Calculations on a pair of neutral F and Pt atoms in vacuum (different orbitals for different spins, lowest state found) with scalar-relativistic r²SCAN yield a ⟨S**2⟩ at r = 0.6 Å of 0.76, a ⟨S**2⟩ at r = 0.7 Å of 0.76, a ⟨S**2⟩ at r = 0.8 Å of 0.75, a ⟨S**2⟩ at r = 0.9 Å of 0.76, a ⟨S**2⟩ at r = 1 Å of 0.76 and a ⟨S**2⟩ at r = 1.1 Å of 0.76.
With scalar-relativistic r²SCAN, we obtain for an isolated pair of neutral H and Cu atoms (lowest electronic state found, spin-unrestricted) a ⟨S**2⟩ at r = 0.25 Å of 0.00, a ⟨S**2⟩ at r = 0.3 Å of 0.00, a ⟨S**2⟩ at r = 0.35 Å of 0.00, a ⟨S**2⟩ at r = 0.4 Å of 0.00, a ⟨S**2⟩ at r = 0.45 Å of 0.00 and a ⟨S**2⟩ at r = 0.5 Å of 0.00.
With scalar-relativistic r²SCAN, we obtain for a pair of neutral Kr and Hg atoms in vacuum (different orbitals for different spins, lowest state found) a ⟨S**2⟩ at r = 0.35 Å of 6.02, a ⟨S**2⟩ at r = 0.4 Å of 6.01, a ⟨S**2⟩ at r = 0.45 Å of 1.02, a ⟨S**2⟩ at r = 0.5 Å of 2.01, a ⟨S**2⟩ at r = 0.6 Å of 2.02 and a ⟨S**2⟩ at r = 0.7 Å of 2.01.
With scalar-relativistic r²SCAN, we obtain for a pair of neutral O and Ti atoms in vacuum (different orbitals for different spins, lowest state found) a ⟨S**2⟩ at r = 0.9 Å of 2.00, a ⟨S**2⟩ at r = 1 Å of 2.00, a ⟨S**2⟩ at r = 1.1 Å of 2.00, a ⟨S**2⟩ at r = 1.2 Å of 2.00, a ⟨S**2⟩ at r = 1.3 Å of 2.00 and a ⟨S**2⟩ at r = 1.4 Å of 2.01.
Calculations on an isolated pair of neutral Ar and Pt atoms (lowest electronic state found, spin-unrestricted) with scalar-relativistic r²SCAN yield a ⟨S**2⟩ at r = 0.3 Å of 0.00, a ⟨S**2⟩ at r = 0.35 Å of 0.00, a ⟨S**2⟩ at r = 0.4 Å of 0.00, a ⟨S**2⟩ at r = 0.45 Å of 0.00, a ⟨S**2⟩ at r = 0.5 Å of 0.00 and a ⟨S**2⟩ at r = 0.6 Å of 0.00.
With scalar-relativistic r²SCAN, we obtain for an isolated pair of neutral Sr and La atoms (lowest electronic state found, spin-unrestricted) a ⟨S**2⟩ at r = 0.35 Å of 0.76, a ⟨S**2⟩ at r = 0.4 Å of 0.75, a ⟨S**2⟩ at r = 0.45 Å of 0.75, a ⟨S**2⟩ at r = 0.5 Å of 0.76, a ⟨S**2⟩ at r = 0.6 Å of 3.76 and a ⟨S**2⟩ at r = 0.7 Å of 3.76.
With scalar-relativistic r²SCAN, we obtain for a pair of neutral As and La atoms in vacuum (different orbitals for different spins, lowest state found) a ⟨S**2⟩ at r = 1.3 Å of 2.00, a ⟨S**2⟩ at r = 1.4 Å of 2.00, a ⟨S**2⟩ at r = 1.5 Å of 2.00, a ⟨S**2⟩ at r = 1.6 Å of 0.72, a ⟨S**2⟩ at r = 1.8 Å of 0.41 and a ⟨S**2⟩ at r = 2 Å of 0.00.
Calculations on a pair of neutral Zr and Ag atoms in vacuum (different orbitals for different spins, lowest state found) with scalar-relativistic r²SCAN yield a ⟨S**2⟩ at r = 0.7 Å of 3.79, a ⟨S**2⟩ at r = 0.8 Å of 3.79, a ⟨S**2⟩ at r = 0.9 Å of 3.79, a ⟨S**2⟩ at r = 1 Å of 3.79, a ⟨S**2⟩ at r = 1.1 Å of 3.78 and a ⟨S**2⟩ at r = 1.2 Å of 3.78.
With scalar-relativistic r²SCAN, we obtain for a pair of neutral Ca and Hf atoms in vacuum (different orbitals for different spins, lowest state found) a ⟨S**2⟩ at r = 0.3 Å of 2.01, a ⟨S**2⟩ at r = 0.35 Å of 2.01, a ⟨S**2⟩ at r = 0.4 Å of 2.08, a ⟨S**2⟩ at r = 0.45 Å of 2.05, a ⟨S**2⟩ at r = 0.5 Å of 2.03 and a ⟨S**2⟩ at r = 0.6 Å of 2.01.
With scalar-relativistic r²SCAN, we obtain for an isolated pair of neutral Sr and Xe atoms (lowest electronic state found, spin-unrestricted) a ⟨S**2⟩ at r = 1.4 Å of 2.47, a ⟨S**2⟩ at r = 1.5 Å of 2.01, a ⟨S**2⟩ at r = 1.6 Å of 0.00, a ⟨S**2⟩ at r = 1.8 Å of 0.00, a ⟨S**2⟩ at r = 2 Å of 0.00 and a ⟨S**2⟩ at r = 2.2 Å of 0.00.
Calculations on a pair of neutral Be and As atoms in vacuum (different orbitals for different spins, lowest state found) with scalar-relativistic r²SCAN yield a ⟨S**2⟩ at r = 0.35 Å of 0.75, a ⟨S**2⟩ at r = 0.4 Å of 0.75, a ⟨S**2⟩ at r = 0.45 Å of 0.75, a ⟨S**2⟩ at r = 0.5 Å of 0.76, a ⟨S**2⟩ at r = 0.6 Å of 0.76 and a ⟨S**2⟩ at r = 0.7 Å of 0.76.
With scalar-relativistic r²SCAN, we obtain for a pair of neutral Na and Re atoms in vacuum (different orbitals for different spins, lowest state found) a ⟨S**2⟩ at r = 1.2 Å of 2.02, a ⟨S**2⟩ at r = 1.3 Å of 2.02, a ⟨S**2⟩ at r = 1.4 Å of 2.08, a ⟨S**2⟩ at r = 1.5 Å of 2.10, a ⟨S**2⟩ at r = 1.6 Å of 2.14 and a ⟨S**2⟩ at r = 1.8 Å of 6.13.
With scalar-relativistic r²SCAN, we obtain for a pair of neutral P and As atoms in vacuum (different orbitals for different spins, lowest state found) a ⟨S**2⟩ at r = 1.1 Å of 0.00, a ⟨S**2⟩ at r = 1.2 Å of 0.00, a ⟨S**2⟩ at r = 1.3 Å of 0.00, a ⟨S**2⟩ at r = 1.4 Å of 0.00, a ⟨S**2⟩ at r = 1.5 Å of 0.00 and a ⟨S**2⟩ at r = 1.6 Å of 0.00.
Calculations on a pair of neutral La and Au atoms in vacuum (different orbitals for different spins, lowest state found) with scalar-relativistic r²SCAN yield a ⟨S**2⟩ at r = 1.5 Å of 2.02, a ⟨S**2⟩ at r = 1.6 Å of 2.02, a ⟨S**2⟩ at r = 1.8 Å of 2.01, a ⟨S**2⟩ at r = 2 Å of 2.01, a ⟨S**2⟩ at r = 2.2 Å of 2.00 and a ⟨S**2⟩ at r = 2.4 Å of 2.00.
Calculations on a pair of neutral Ti and Hg atoms in vacuum (different orbitals for different spins, lowest state found) with scalar-relativistic r²SCAN yield a ⟨S**2⟩ at r = 2.2 Å of 6.01, a ⟨S**2⟩ at r = 2.4 Å of 6.01 and a ⟨S**2⟩ at r = 2.6 Å of 6.01.
With scalar-relativistic r²SCAN, we obtain for a pair of neutral Zr and Bi atoms in vacuum (different orbitals for different spins, lowest state found) a ⟨S**2⟩ at r = 1.4 Å of 3.77, a ⟨S**2⟩ at r = 1.5 Å of 3.77, a ⟨S**2⟩ at r = 1.6 Å of 3.77, a ⟨S**2⟩ at r = 1.8 Å of 3.77, a ⟨S**2⟩ at r = 2 Å of 3.78 and a ⟨S**2⟩ at r = 2.2 Å of 0.77.
With scalar-relativistic r²SCAN, we obtain for an isolated pair of neutral Na and Cd atoms (lowest electronic state found, spin-unrestricted) a ⟨S**2⟩ at r = 1.1 Å of 0.80, a ⟨S**2⟩ at r = 1.2 Å of 0.77, a ⟨S**2⟩ at r = 1.3 Å of 0.76, a ⟨S**2⟩ at r = 1.4 Å of 0.76, a ⟨S**2⟩ at r = 1.5 Å of 0.76 and a ⟨S**2⟩ at r = 1.6 Å of 0.76.
With scalar-relativistic r²SCAN, we obtain for a pair of neutral Ti and Tc atoms in vacuum (different orbitals for different spins, lowest state found) a ⟨S**2⟩ at r = 0.25 Å of 0.77, a ⟨S**2⟩ at r = 0.3 Å of 0.77, a ⟨S**2⟩ at r = 0.35 Å of 3.77, a ⟨S**2⟩ at r = 0.4 Å of 3.76, a ⟨S**2⟩ at r = 0.45 Å of 0.76 and a ⟨S**2⟩ at r = 0.5 Å of 0.75.
With scalar-relativistic r²SCAN, we obtain for a pair of neutral Sb and Hg atoms in vacuum (different orbitals for different spins, lowest state found) a ⟨S**2⟩ at r = 1.5 Å of 0.76, a ⟨S**2⟩ at r = 1.6 Å of 0.76, a ⟨S**2⟩ at r = 1.8 Å of 0.76, a ⟨S**2⟩ at r = 2 Å of 0.76, a ⟨S**2⟩ at r = 2.2 Å of 0.76 and a ⟨S**2⟩ at r = 2.4 Å of 3.76.
Calculations on a pair of neutral Nb and Cs atoms in vacuum (different orbitals for different spins, lowest state found) with scalar-relativistic r²SCAN yield a ⟨S**2⟩ at r = 2.4 Å of 12, a ⟨S**2⟩ at r = 2.6 Å of 12 and a ⟨S**2⟩ at r = 2.8 Å of 12.
Calculations on an isolated pair of neutral N and Ca atoms (lowest electronic state found, spin-unrestricted) with scalar-relativistic r²SCAN yield a ⟨S**2⟩ at r = 0.9 Å of 0.75, a ⟨S**2⟩ at r = 1 Å of 0.75, a ⟨S**2⟩ at r = 1.1 Å of 0.75, a ⟨S**2⟩ at r = 1.2 Å of 0.75, a ⟨S**2⟩ at r = 1.3 Å of 0.75 and a ⟨S**2⟩ at r = 1.4 Å of 0.75.
Calculations on an isolated pair of neutral Mg and Ni atoms (lowest electronic state found, spin-unrestricted) with scalar-relativistic r²SCAN yield a ⟨S**2⟩ at r = 0.15 Å of 2.00, a ⟨S**2⟩ at r = 0.2 Å of 2.01, a ⟨S**2⟩ at r = 0.25 Å of 2.01, a ⟨S**2⟩ at r = 0.3 Å of 0.00, a ⟨S**2⟩ at r = 0.35 Å of 0.00 and a ⟨S**2⟩ at r = 0.4 Å of 0.00.
Calculations on a pair of neutral As and Ag atoms in vacuum (different orbitals for different spins, lowest state found) with scalar-relativistic r²SCAN yield a ⟨S**2⟩ at r = 0.3 Å of 1.00, a ⟨S**2⟩ at r = 0.4 Å of 0.00, a ⟨S**2⟩ at r = 0.45 Å of 0.00, a ⟨S**2⟩ at r = 0.5 Å of 0.00, a ⟨S**2⟩ at r = 0.6 Å of 0.00 and a ⟨S**2⟩ at r = 0.7 Å of 0.00.
Calculations on a pair of neutral K and Se atoms in vacuum (different orbitals for different spins, lowest state found) with scalar-relativistic r²SCAN yield a ⟨S**2⟩ at r = 0.2 Å of 0.75, a ⟨S**2⟩ at r = 0.25 Å of 0.75, a ⟨S**2⟩ at r = 0.3 Å of 0.75, a ⟨S**2⟩ at r = 0.35 Å of 0.75, a ⟨S**2⟩ at r = 0.4 Å of 0.75 and a ⟨S**2⟩ at r = 0.45 Å of 3.76.
Calculations on a pair of neutral Tc and Sb atoms in vacuum (different orbitals for different spins, lowest state found) with scalar-relativistic r²SCAN yield a ⟨S**2⟩ at r = 0.35 Å of 2.03, a ⟨S**2⟩ at r = 0.4 Å of 2.05, a ⟨S**2⟩ at r = 0.45 Å of 2.14, a ⟨S**2⟩ at r = 0.5 Å of 12.02, a ⟨S**2⟩ at r = 0.6 Å of 2.01 and a ⟨S**2⟩ at r = 0.7 Å of 0.00.
With scalar-relativistic r²SCAN, we obtain for a pair of neutral S and Hf atoms in vacuum (different orbitals for different spins, lowest state found) a ⟨S**2⟩ at r = 0.25 Å of 0.00, a ⟨S**2⟩ at r = 0.3 Å of 0.00, a ⟨S**2⟩ at r = 0.35 Å of 0.00, a ⟨S**2⟩ at r = 0.4 Å of 0.00, a ⟨S**2⟩ at r = 0.45 Å of 2.00 and a ⟨S**2⟩ at r = 0.5 Å of 0.00.
With scalar-relativistic r²SCAN, we obtain for a pair of neutral Ca and Br atoms in vacuum (different orbitals for different spins, lowest state found) a ⟨S**2⟩ at r = 0.6 Å of 0.75, a ⟨S**2⟩ at r = 0.7 Å of 0.75, a ⟨S**2⟩ at r = 0.8 Å of 0.75, a ⟨S**2⟩ at r = 0.9 Å of 0.75, a ⟨S**2⟩ at r = 1 Å of 3.75 and a ⟨S**2⟩ at r = 1.1 Å of 3.75.
Calculations on a pair of neutral Ge and Bi atoms in vacuum (different orbitals for different spins, lowest state found) with scalar-relativistic r²SCAN yield a ⟨S**2⟩ at r = 1.4 Å of 0.76, a ⟨S**2⟩ at r = 1.5 Å of 0.76, a ⟨S**2⟩ at r = 1.6 Å of 0.76, a ⟨S**2⟩ at r = 1.8 Å of 0.76, a ⟨S**2⟩ at r = 2 Å of 0.76 and a ⟨S**2⟩ at r = 2.2 Å of 0.76.
Calculations on an isolated pair of neutral Mg and Ir atoms (lowest electronic state found, spin-unrestricted) with scalar-relativistic r²SCAN yield a ⟨S**2⟩ at r = 0.25 Å of 0.75, a ⟨S**2⟩ at r = 0.3 Å of 0.75, a ⟨S**2⟩ at r = 0.35 Å of 0.76, a ⟨S**2⟩ at r = 0.4 Å of 0.76, a ⟨S**2⟩ at r = 0.45 Å of 0.76 and a ⟨S**2⟩ at r = 0.5 Å of 0.76.
With scalar-relativistic r²SCAN, we obtain for an isolated pair of neutral Y and Pb atoms (lowest electronic state found, spin-unrestricted) a ⟨S**2⟩ at r = 0.8 Å of 0.75, a ⟨S**2⟩ at r = 0.9 Å of 0.75, a ⟨S**2⟩ at r = 1 Å of 0.75, a ⟨S**2⟩ at r = 1.1 Å of 0.75, a ⟨S**2⟩ at r = 1.2 Å of 0.75 and a ⟨S**2⟩ at r = 1.3 Å of 0.75.
With scalar-relativistic r²SCAN, we obtain for a pair of neutral Mo and Rh atoms in vacuum (different orbitals for different spins, lowest state found) a ⟨S**2⟩ at r = 1.3 Å of 3.76, a ⟨S**2⟩ at r = 1.4 Å of 3.76, a ⟨S**2⟩ at r = 1.5 Å of 3.76, a ⟨S**2⟩ at r = 1.6 Å of 3.77, a ⟨S**2⟩ at r = 1.8 Å of 3.77 and a ⟨S**2⟩ at r = 2 Å of 4.07.
Calculations on a pair of neutral Be and Mg atoms in vacuum (different orbitals for different spins, lowest state found) with scalar-relativistic r²SCAN yield a ⟨S**2⟩ at r = 0.25 Å of 2.05, a ⟨S**2⟩ at r = 0.3 Å of 2.55, a ⟨S**2⟩ at r = 0.35 Å of 2.01, a ⟨S**2⟩ at r = 0.4 Å of 2.01, a ⟨S**2⟩ at r = 0.45 Å of 2.01 and a ⟨S**2⟩ at r = 0.5 Å of 2.01.